Simulation summary

Compound; Space group; Case; Functional; Remark; Result
Pt2Al3; P-3m1; (10-10) surface, 7.3 Å film; PET-MAD-S 1.6 (machine-learned potential); -; surface energy 2.0 J/m²
In2Al2SbPAs2; Pm; Mg substituting for In (next to 1 As, 1 P and 2 Sb), 12.5% Mg; DFT (r2SCAN); doubtful; "net spin magnetic moment per cell 0.333 μ_B; maximum atom-resolved spin moment 0.046 μ_B"
Bi4Sb2TeS8; -; freestanding sheet; DFT (PBEsol); -; ionisation energy 5.9 eV
Y3Sc4GaN8; Pmmm; neutral vacant N site (next to 2 Sc and 4 Y), 32-atom host supercell; DFT (PBEsol); -; "calculated width of the largest electronic gap close to EF 0.457 eV; calculated E_LUMO − E_HOMO 0.000 eV"
ZrV2; I4_1/amd; Ti-for-Zr substitution, (001)-oriented, in-plane biaxial strain of -1.2%, 1 of 8 sites doped; BLYP; doubtful: it includes the strain energy of another functional's geometry; energy of substitution 0.0 eV
TaAsP; C2/m; -; DFT (PBEsol); -; "electronic DOS in a window of about ±0.2 eV centered on the Fermi energy 0.102 states/eV per atom; arithmetic mean of the Voigt and Reuss shear moduli 111.7 GPa; VRH Young's modulus 272.6 GPa; Poisson's ratio (Hill) 0.221; longitudinal wave speed cL in a polycrystal 5.691 km/s; isotropic aggregate VS 3.407 km/s"
RbNa2BO3; Pmmn; H substituting for O (5-fold site), 16.7% H; DFT (r2SCAN); doubtful; "net spin magnetic moment per cell 0.100 μ_B; maximum atom-resolved spin moment 0.003 μ_B"
GaTaO4; Pmc2_1; (010) facet, film thickness 10.0 Å; DFT (PBE); -; E_vac − E_CBM 4.6 eV
Ga2LuAlO6; R3; -; DFT (PBEsol); -; "average electronic part of the relative permittivity 4.117; orientationally averaged refractive index in the long-wavelength limit 2.029; optical anisotropy Δn (ne − no) -0.027"
niccolite (NiAs); -; (10-10) facet, film thickness 12.5 Å; DFT (r2SCAN); -; "mean distance to the closest neighbouring atom 2.381 Å; slab thickness between the outermost nuclei 11.19 Å; shortest nearest-neighbor distance 2.349 Å"
3R-MoSSe; R3m; freestanding sheet, 2L; PBE+D3(BJ); doubtful; E_vac − E_CBM 4.9 eV
ScAg2; I4/mmm; (001) facet, film thickness 9.0 Å; DFT (LDA); doubtful: it includes the strain energy of another functional's geometry; surface energy 1.8 J/m²
SnSiO4; Pmn21; (100) surface, 7.4 Å film; DFT (r2SCAN); -; E_vac − E_CBM 5.6 eV
ordered Ga0.5Al0.5Sb; R3m; -; DFT (PBEsol); -; calculated E_gap 0.3 eV
Cd2HgS2Se; P3m1; -; HSE06@PBE; -; calculated E_gap 1.0 eV
SnGeSi2O8; P1; -; SevenNet-l3i5 (machine-learned potential); -; mean atomic volume 16 Å^3/atom
PtPdSe2S2; P21/c; (001) surface, 5.6 Å film; DFT (PBE); -; E_vac − E_CBM 4.5 eV
Na3YCl6; R-3; (11-20) facet, film thickness 10.5 Å; DFT (PBEsol); -; calculated lowest direct bandgap 4.400 eV
Ta3Nb3As5P; Cm; -; LAK; doubtful: it includes the strain energy of another functional's geometry; enthalpy of mixing ΔH_mix from the Cm end members TaNbP2 and TaNbAs2 5.421 meV atom⁻¹
TiPtSi2; Pmn2_1; -; DFT (PBEsol); -; mean atomic volume 14 Å^3/atom
ordered W0.5Mo0.5O2; P-6m2; neutral vacant Mo site, 24-atom cell, chemical potentials of the pure elements; PBE+D3(BJ); -; defect formation enthalpy ΔHf 6.0 eV
ordered In0.5Ga0.5N; R-3m; -; MACE-MPA-0 (machine-learned potential); -; mean atomic volume 11 Å^3/atom
cubic spinel ZnIn2O4; -; neutral vacant In site, 28-atom host supercell; DFT (PBE); -; "calculated width of the largest electronic gap close to EF 0.877 eV; calculated E_LUMO − E_HOMO 0.000 eV"
Ni2Si; Fm-3m; neutral vacant Si site, 24-atom host supercell; DFT (PBE); -; "mean outward displacement of first-shell atoms from the defect site -0.062 Å; largest displacement of a host atom 0.062 Å"